Computed values

Compound; Symmetry; System; Functional; Shortest distance from Cu to the nearest Cu [Å]; Shortest distance from Cu to the nearest Al [Å]; Shortest distance from Cu to the nearest Ir [Å]; Shortest distance from Al to the nearest Al [Å]; Shortest distance from Al to the nearest Ir [Å]; Shortest distance from Ir to the nearest Ir [Å]
cubic IrAl intermetallic; Pm-3m, #221; randomly placed Cu atoms on Al sites, 11.8 per 100 lattice sites, or 24% of the Al sites; DFT (PBEsol); 2.91; 2.90; 2.53; 2.92; 2.52; 2.94